First-principles data

cubic CdS [No. 216]
functional: DFT (PBE)
density: 4.609 g/cm³
mean distance to the nearest neighbour: 2.566 Å
lattice constant a: 5.927 Å
mean distance from the Cd site to its 4 nearest neighbours: 2.566 Å
lab value: density 4.82 g/cm³ (cubic), a = 5.818 Å (β (cubic))

MgSc2GeO6 [No. 123]
functional: DFT (PBEsol)
density: 4.601 g/cm³
mean distance to the nearest neighbour: 1.954 Å
lattice constant a: 3.700 Å
lattice constant c: 7.456 Å
mean distance from the Sc site to its 12 nearest neighbours: 2.635 Å

SnReTe4 [P-6m2]
functional: rev-vdW-DF2
density: 7.965 g/cm³
mean distance to the nearest neighbour: 2.905 Å
lattice constant a: 3.689 Å
lattice constant c: 14.43 Å
mean distance from the Sn site to its 6 nearest neighbours: 3.097 Å

PbSnO2 [No. 160]
functional: DFT (PBE)
density: 7.818 g/cm³
mean distance to the nearest neighbour: 2.227 Å
lattice constant a: 3.798 Å
lattice constant c: 18.26 Å
mean distance from the Pb site to its 4 nearest neighbours: 2.623 Å

W2SeTe3 [P-6m2], P3m1 order with 0% unlike pairs
functional: rVV10
density: 9.103 g/cm³
mean distance to the nearest neighbour: 2.722 Å
lattice constant a: 3.531 Å
lattice constant c: 28.02 Å

CsCdP3O6 [R3]
functional: DFT (PBEsol)
density: 3.790 g/cm³
mean distance to the nearest neighbour: 1.769 Å
lattice constant a: 9.388 Å
lattice constant c: 7.477 Å
mean distance from the P site to its 2 nearest neighbours: 1.589 Å

SnCuO2 [No. 99]
functional: PBE+D3(BJ)
remark: doubtful
density: 5.821 g/cm³
lattice constant c: 4.128 Å

Pb2Si4C3Ge3 [No. 156]
functional: rev-vdW-DF2
density: 6.029 g/cm³
mean distance to the nearest neighbour: 2.155 Å
lattice constant a: 3.419 Å
lattice constant c: 21.23 Å
mean distance from the Pb site to its first shell of neighbours: 2.405 Å

ordered Ge0.75Sn0.25 [No. 115]
functional: DFT (PBEsol)
density: 5.439 g/cm³
mean distance to the nearest neighbour: 2.541 Å
lattice constant a: 4.174 Å
lattice constant c: 11.80 Å
mean distance from the Sn site to its 4 nearest neighbours: 2.614 Å

B2 MnPd [Pm-3m], +1% biaxial strain in the (001) plane
functional: DFT (PBEsol)
density: 9.542 g/cm³
mean distance to the nearest neighbour: 2.633 Å
shortest distance from Mn to its first shell of neighbours: 2.633 Å
longest distance from Mn to its first shell of neighbours: 2.633 Å
strain normal to the (001) plane: -2.977 %

HfTaN2 [No. 129]
functional: DFT (PBE)
density: 14.29 g/cm³
mean distance to the nearest neighbour: 2.207 Å
lattice constant a: 3.166 Å
lattice constant c: 8.985 Å
mean distance from the Ta site to its 6 nearest neighbours: 2.239 Å

PtCoSi4 [No. 166]
functional: DFT (PBE)
density: 6.950 g/cm³
mean distance to the nearest neighbour: 2.346 Å
lattice constant a: 3.916 Å
lattice constant c: 19.77 Å
mean distance from the Pt site to its 8 nearest neighbours: 2.503 Å